DFT results

trigonal TaSbF [P3m1, No. 156] by PBE+rVV10L => DOS within ~0.2 eV of EF 0.366 states/eV per atom, average Fermi velocity 5.945 10⁵ m/s
Ta2MoVC4 [R-3m] by DFT (PBEsol) => DOS within ~0.2 eV of EF 0.370 states/eV per atom
rhombohedral germanium telluride, +1.5% (0001) biaxial strain by revPBE => effective mass of electrons 0.28 m_e
Mo2RuCoSi2 [Pmmm], -1.2% biaxial strain in the (001) plane by DFT (PBE) => calculated band gap 0.00 eV
tetragonal cesium gold indium iodide Cs2AuInI6 [P4/mmm, No. 123] by DFT (PBE) => DOS within ~0.2 eV of EF 0.125 states/eV per atom
wurtzite SiGe by GFN1-xTB (tight binding) => calculated band gap 0.46 eV; vs expt.: Si0.5Ge0.5 (alloy, amorphous): optical gap 1.43 eV (film, hydrogenated a-Si,Ge:H, about 50 at.% Ge, magnetron sputtered, Tauc plot)
monoclinic sodium lithium iridium oxide NaLiIr2O4 [P2/m, No. 10], +1.2% (010) biaxial strain by DFT (PBE) => volume 11.1 Å³ per atom
orthorhombic platinum cadmium oxide Pt3CdO6 [Cmmm, No. 65] by rSCAN => enthalpy of formation -0.87 eV/atom
Fe2RhPd3Ni2 [Pmmm] by MACE-MPA-0 (machine-learned potential) (remark: without LO-TO splitting) => highest optical phonon frequency at Γ 218 1/cm
trigonal Bi5SbTe6 [P3m1, No. 156] by GFN1-xTB (tight binding) => volume 30.3 Å³ per atom
CuNbO3 [R-3c], -1.2% uniaxial strain along [1-100] by DFT-LDA => effective mass of electrons 0.48 m_e
rhombohedral intermetallic TiCu [R-3m, No. 166] by EAM (force field) (remark: doubtful: it relaxed to a cell whose proportions differ from the given one's by over 8%) => softest optical mode frequency at q = 0 (negative if unstable) 117.2 1/cm
Si3Ge [P-4m2] by DFT (PBE) => softest optical mode frequency at q = 0 (negative if unstable) 122.7 1/cm
trigonal zirconium manganese silicide Zr5Mn5Si6 [P31m, No. 157] by MACE-MPA-0 (machine-learned potential) => softest optical mode frequency at q = 0 (negative if unstable) 54.68 1/cm
monoclinic intermetallic Ti3Ni3Al2 [Pm, No. 6], +2% axial strain in the [001] direction by DFT (PBEsol) => volume 13.4 Å³ per atom
cubic intermetallic NbMn2Al [Fm-3m, No. 225] by DFT (PBE) => magnetization M 0.50 μB per atom